{"formula": "alpha-gallium mononitride", "case": "pair made of a substitutional S impurity at the N site and a substitutional Ca impurity at the Ga site, charge +1, spin 1/2, about Cs symmetry, nucleus: Ga with 4 N at 1.90 to 2.02 Å, 2.02 Å from the atom with the most spin", "xc": "DD-PBE0 on HSE06 geometries", "CQ(⁶⁹Ga) [MHz]": 32.0, "spin-up minus spin-down electron count in the atom's Voronoi cell [electrons]": -0.005}
{"formula": "Ir(111) with no preadsorbed species", "case": "band of the antisymmetric deformation of CH3 bonded to N (mixed with the umbrella of CH3 bonded to N; the lower in wavenumber of 2 such; one mode per cell) at the reacting site after the step Hf(NMe2)4 → Hf(NMe2)3* + NMe2*, 1.0 nm² surface cell", "xc": "r²SCAN+rVV10", "remark": "not checked against measurements; the product may have lower forms", "surface-normal component of the infrared intensity per cell [km/mol]": 0.0}
{"formula": "beta-trisilicon tetranitride", "case": "pair made of a substitutional Ge impurity at the Si site and a substitutional C impurity at the Si site, charge +1, spin 1/2, about C1 symmetry, nucleus: Si with 4 N at 1.72 to 1.74 Å, 3.34 Å from the atom with the most spin", "xc": "r²SCAN on HSE06 geometries", "remark": "the isotropic part lacks core polarization", "Si-29 contact hyperfine constant [MHz]": 4.07, "axial spin-dipolar term b of the ²⁹Si A-tensor (A∥ = a_iso + 2b) [MHz]": -0.63}
{"formula": "shorted MIM capacitor with a wurtzite Al0.67Sc0.33N(0001) dielectric and W(110) electrodes", "case": "8 cation planes thick, ordered alloy with zigzag chains of the rarer cation, bcc W strained to fit the film, abrupt single-domain model, polarized from bottom to top, with one N moved from the film's outermost layer into the electrode at the bottom interface, one per 83 Å², neutral cell", "xc": "PBEsol with a finer k-mesh on r²SCAN+rVV10 geometries", "remark": "not checked against measurements", "film-to-electrode N transfer energy ΔE [eV]": 1.67}
{"formula": "polar orthorhombic Hf0.5Zr0.5O2 (space group Pca2_1) with 9.38% of the cations replaced by Sc and 9.38% by P", "case": "zero pressure, single Hf13Zr13Sc3P3O64 SQS realization, lowest switching path found with all atoms free to move independently, 32 f.u.", "xc": "DFT-LDA", "remark": "not checked against measurements; may be too low", "energy barrier for polarization reversal [meV per formula unit]": 68.4}
{"formula": "(Be, Hf)-codoped w-GaN with Be on 4.17% and Hf on 4.17% of cation sites", "case": "no applied stress, one SQS realization with cell contents Ga44Be2Hf2N48", "xc": "DFT-LDA", "remark": "the same calculation in r2SCAN+rVV10 missed its lab check", "high-frequency dielectric constant perpendicular to the c axis": 5.74, "εzz^∞ (z ∥ c)": 5.93}
{"formula": "In-Ga-O in the amorphous phase (In:Ga at. ratio 1:1)", "case": "O atom (bonded to 1 In and 2 Ga; 3.46 Å from the defect) at an O vacancy (charge +2; the missing O was bonded to 1 In and 2 Ga; nearest metals Ga at 1.9 Å, Ga at 2.1 Å, In at 2.4 Å, In at 3.4 Å and In at 3.6 Å)", "xc": "r2SCAN meta-GGA", "remark": "such values missed their lab check; a learned potential made the glass", "¹⁷O quadrupolar coupling constant C_Q [MHz]": 4.58, "EFG tensor asymmetry": 0.37}
{"formula": "SiH2F2* dissociation to SiHF2* + H* at the (211) surface of rhodium", "xc": "harmonic transition-state theory on rev-vdW-DF2", "remark": "this method missed its lab check on barriers; it probably has a faster way to split; no saddle, as the path falls straight to the products; a reactant or product has no intact minimum; further bonds break past the saddle", "log10 kb (s⁻¹ per site, unit coverages) at 300 °C": 13.1}
{"formula": "regular O site near the SiO2/Si(110) interface", "case": "0.7 Å into the amorphous SiO2 from interface 1, total charge +1, reaction: H in a bond of the channel → H on the interface's O", "xc": "HSE06 hybrid DFT", "remark": "one path at one site in one model; the reactants have a lower arrangement; not checked against measurements", "energy barrier from the initial state to the transition state [eV]": 1.37, "reaction energy [eV]": -0.10}
{"formula": "cadmium(II) telluride (CdTe)", "sg": "F-43m, no. 216", "case": "Ag_i at the core of the undissociated screw dislocation, Burgers vector 1/2⟨110⟩, line along ⟨110⟩, core structure: shuffle set, in the middle of a six-membered ring, one defect per 18.5 Å of line", "xc": "r2SCAN meta-GGA", "dNN(Ag) at the dislocation core, q = +1 [Å]": 2.65, "Löwdin atomic charge of Ag at the dislocation core (defect charge state +1) [e]": 0.35, "distance of the lowest-energy site from the dislocation core centre, charge state +1 [Å]": 3.7, "excess Voronoi cell volume in the defect-free core at its preferred segregation site (charge state +1) [%]": -1.3}
{"formula": "hexagonal lanthanum(III) oxide", "case": "substitutional Au impurity at the La site", "xc": "HSE06 hybrid DFT", "remark": "the carriers may be the host's own; a charge may not be stable", "zero-phonon line for electron capture in charge state +3 [eV]": 4.44, "reorganization energy for electron capture by the q = +3 defect [eV]": 1.31, "mean phonon energy ħω for electron capture at q = +3 [meV]": 92, "Huang–Rhys factor S (lower bound, electron capture, q = +3)": 14.3, "classical activation energy for non-radiative electron capture by a centre of charge +3 [eV]": 1.87, "PL band maximum ħω_max for radiative capture of a CBM electron in charge state +3 [eV]": 3.13}
{"formula": "transition state of the gas-phase reaction MoH2Cp2 + SiCl(OSiH3)3 → MoHCp2Cl + SiH(OSiH3)3", "case": "singlet path; second reactant: a molecular model of a chloride; surface modeled: silica", "xc": "ωB97X-D3(BJ)", "Mo-H distance (breaking bond) [Å]": 2.10, "Mayer bond order for the Mo-H bond being cleaved": 0.18, "Si-Cl distance (breaking bond) [Å]": 2.87, "Mayer bond order for the Si-Cl bond being cleaved": 0.27, "forming Mo–Cl bond length [Å]": 3.18, "Mayer bond order of the developing molybdenum–chlorine bond": 0.31}